Computed values

| Compound | Symmetry | Case | Theory | Formation energy of a 5 nm nanoparticle from MLIP-relaxed slabs (no DFT relaxation) [eV per atom] |
|---|---|---|---|---|
| LiCuTa2S4 | R-3m | - | BEEF-vdW, with faces that a learned potential relaxed and DFT didn't | -0.833 |
| BaSbSc | I4/mmm | - | r²SCAN+rVV10, with faces that a learned potential relaxed and DFT didn't | -0.821 |
| GdPPt | P-6m2 | face: (0 0 1) | r²SCAN, with faces that a learned potential relaxed and DFT didn't | -1.243 |
| INi4Y3 | P-6m2 | - | r²SCAN+rVV10, with faces that a learned potential relaxed and DFT didn't | -0.401 |
| K2NiF4-type Eu2O4Ti | - | - | r²SCAN, with faces that a learned potential relaxed and DFT didn't | -3.241 |
| As2EuRu2 | I4/mmm | face: (0 0 1) | r²SCAN, with faces that a learned potential relaxed and DFT didn't | -0.573 |
| CaF3Tl | R3c | - | r²SCAN, with faces that a learned potential relaxed and DFT didn't | -3.196 |
| Ga2La | P6/mmm | - | r²SCAN, with faces that a learned potential relaxed and DFT didn't | -0.586 |
| SrZnF4 | I41/amd | - | r²SCAN, with faces that a learned potential relaxed and DFT didn't | -3.281 |
| Zr2CH | P3m1 | face: (0 0 1) | r²SCAN, with faces that a learned potential relaxed and DFT didn't | -0.600 |
| Tb5Al4C6H2 | R-3m | - | r²SCAN, with faces that a learned potential relaxed and DFT didn't | -0.368 |
| NdNiSb2 | P4/nmm | face: (0 0 1) | r²SCAN, with faces that a learned potential relaxed and DFT didn't | -0.604 |
| neodymium borate | P21/m | - | r²SCAN, with faces that a learned potential relaxed and DFT didn't | -3.189 |
| TmScS3 | R-3 | - | r²SCAN, with faces that a learned potential relaxed and DFT didn't | -2.133 |